Calculated properties

formula & space group & case & functional & result \\
\hline
Au5SrTi3 & C2/m & - & r2SCAN & crystallographic density D_x 11.72 g/cm3; decomposition energy (negative if stable) 91 meV per atom; cohesive energy (E_coh) 4.15 eV/atom; electronic density of states at the Fermi level N(E_F) 0.56 per eV per atom \\
AlFeMgTe4 & P3m1 & - & r2SCAN & B_0 21 GPa \\
BiIn5Se & P3 & - & r2SCAN+rVV10 & enthalpy of formation -0.1 eV/atom \\
AsIrO5 & Pnma & - & r2SCAN+rVV10 & crystallographic density D_x 6.58 g/cm3; decomposition energy (negative if stable) 93 meV per atom; cohesive energy (E_coh) 4.52 eV/atom; electronic density of states at the Fermi level N(E_F) 0.29 per eV per atom \\
Te3W2 & P2_1/m & - & r2SCAN+rVV10 & enthalpy of formation 0.1 eV/atom \\
ErHOSe & C2/m & - & r2SCAN+rVV10 & crystallographic density D_x 7.00 g/cm3; decomposition energy (negative if stable) -18 meV per atom \\
O3SiV & C2/c & double counting: following, bands: pbesol, kelvin: 600 & PBEsol+DMFT at 600 K, paramagnetic & paramagnetic DMFT band gap 2.8 eV; largest dynamically screened local magnetic moment along a single axis in the paramagnetic phase (DMFT) 2.95 μ_B; maximum instantaneous local moment along a single axis (DMFT) 3.01 μ_B \\
Ga2MoO6 & Pbcn & - & PET-MAD, harmonic, on a structure that the potential relaxed and DFT didn't & frequency of the softest zone-centre optic mode with a machine-learning interatomic potential (negative when imaginary) -47 1/cm; ω_max(Γ) (MLIP, no LO-TO splitting) 921 1/cm; phonon ω_min over cell-doubling q (ML potential, < 0 if imaginary) -40 1/cm; wavenumber of the largest imaginary mode from a machine-learned force field (written as negative, 0 if absent) -47 1/cm; MLIP maximum phonon frequency 921 1/cm \\